Task: estimate the revTPSS result for Sr3Co2S5Cl2 (space group I4/mmm).
Answer: calculated E_gap 0.00 eV

Q: What does LAK give for HfTi3C3N (space group No. 160) (-1% biaxial strain in the (0001) plane)?
A: The density of states within about 0.2 eV of the Fermi energy is 0.160 states/eV per atom.

Task: estimate the MACE-MPA-0 (machine-learned potential) result for LaNiC2 (space group No. 38).
Answer: average volume per atom 13.9 Å³ per atom

Q: What does mBJ give for SnPbSi2O8 (space group Imm2)?
A: The average electron effective mass is 0.32 m_0.

Task: estimate the vdW-DF-cx result for WSSe (space group P-6m2) (-1% biaxial strain in the (0001) plane).
Answer: average volume per atom 18.7 Å³ per atom

Task: estimate the PET-OMAD-S (machine-learned potential) result for α-CsPbBr3 (+1.5% uniaxial strain along [110]) (remark: without LO-TO splitting).
Answer: maximum zone-center phonon frequency (no LO-TO splitting) 97 cm⁻¹

Task: estimate the GGA-PBEsol result for C15 CaAl2 (space group Fd-3m) (remark: doubtful).
Answer: ΔH_f -0.34 eV per atom
Experiment gives CaAl2 (Fd-3m) a formation enthalpy of -100 kJ/mol.

Q: What does Stillinger-Weber (force field) give for CdZn4Se5 (space group No. 160) (-1.5% biaxial strain in the (0001) plane)?
A: The average volume per atom is 23.3 Å³ per atom.

Task: estimate the GGA-PBE result for LiAgGeS3 (space group No. 4).
Answer: average volume per atom 21.9 Å³ per atom

Task: estimate the r²SCAN result for In6Ga2Te7S (space group No. 38) (at 3 GPa).
Answer: distance from In to its farthest first-shell neighbor 3.512 Å and relative volume change -10.09 %

Q: What does GGA-PBE give for HfNb3Al2C2 (space group No. 156)?
A: The ΔH_f is -0.63 eV per atom.

Q: What does GGA-PBE give for Ni3Al2 (space group No. 123) (+0.75% biaxial strain in the (001) plane)?
A: The density of states within about 0.2 eV of the Fermi energy is 0.672 states/eV per atom and the electron spin polarization in an energy window around E_F is -11.23 %.

Q: What does PBE+D3(BJ) give for BiSc3SeTe5 (space group No. 8)?
A: The harmonic average of the effective mass of holes over crystal directions is 0.270 m_0.

Task: estimate the GGA-PBEsol result for BaPbZrHfO6 (space group No. 47) (on the lattice of BaPbZrTiO6).
Answer: harmonic average of the effective mass of holes over crystal directions 0.514 m_0

Task: estimate the LDA (VWN) result for NiCr2S4 (space group No. 227).
Answer: calculated E_gap 0.00 eV

Q: What does r²SCAN give for GeTe (space group F-43m) (remark: doubtful: it includes the strain energy of another functional's geometry)?
A: The ΔE relative to the B1 phase is 266.7 meV atom⁻¹.

Q: What does GGA-PBEsol give for HfWNbC3 (space group No. 156)?
A: The calculated E_gap is 0.00 eV.

Task: estimate the DFT-LDA result for Sn3GeSi2N8 (space group No. 6) (+1% biaxial strain in the (100) plane).
Answer: calculated E_g (direct) 1.154 eV

Q: What does DFT-LDA give for a two-dimensional structure of Bi2Te2Se (+1.6% biaxial strain in its plane)?
A: The valence band maximum below the vacuum level is 5.67 eV.

Q: What does GGA-PBEsol give for Y3Sc2InN6 (space group No. 8)?
A: The average electron effective mass is 0.33 m_0.

Q: What does GGA-PBE give for CaCd2ZnO4 (space group No. 6) (Pm order with 46% unlike pairs)?
A: The average volume per atom is 16.0 Å³ per atom.

Task: estimate the GGA-PBE result for Cr4Pd4Ga2Si5 (space group No. 139).
Answer: average volume per atom 14.7 Å³ per atom

Task: estimate the PBE+D3(BJ) result for W2MoS5Se (space group No. 8) (-1% uniaxial strain along [010]) (remark: doubtful).
Answer: average electron effective mass 0.54 m_0

Task: estimate the GGA-PBE result for Pb4Zn2SeTe5 (space group No. 6) (-0.5% uniaxial strain along [100]).
Answer: distance from Se to its farthest first-shell neighbor 3.172 Å and mean transverse normal strain 0.156 %

Q: What does GGA-PBEsol give for Sc2AlN3 (space group P-3m1) (+2% uniaxial strain along [1-100])?
A: The elastic strain energy is 4.574 meV atom⁻¹ and the uniaxial stress (tension positive) is 7.182 GPa.

Q: What does GGA-PBE give for Ba2ZrTiO6 (space group No. 225) (remark: doubtful: it includes the strain energy of another functional's geometry)?
A: The ΔH_f is -3.17 eV per atom.

Task: estimate the AM05 result for NaLiTa2O6 (space group R3) (remark: doubtful: it includes the strain energy of another functional's geometry).
Answer: ΔH_f -2.72 eV per atom

Task: estimate the SevenNet-l3i5 (machine-learned potential) result for Li4TaBiNb2O12 (space group No. 146) (+3% uniaxial strain along [0001], other dimensions held).
Answer: elastic strain energy 6.158 meV atom⁻¹ and uniaxial stress (tension positive) 5.721 GPa

Q: What does HSE06@PBE give for B4SbAs3 (space group No. 215)?
A: The calculated E_gap is 1.63 eV.

Q: What does WC give for Co2ZnO3 (space group No. 12) (spins ferromagnetic)?
A: The density of states within about 0.4 eV of the Fermi energy is 0.658 states/eV per atom, the electron spin polarization in an energy window around E_F is -79.65 % and the largest atomic spin magnetic moment is 2.537 μ_B.

Task: estimate the PBE+U result for Eu2CrC4 (space group Ibam).
Answer: largest atomic spin magnetic moment 6.670 μ_B

Task: estimate the r²SCAN result for CrMnSe2 (space group No. 123).
Answer: average volume per atom 19.7 Å³ per atom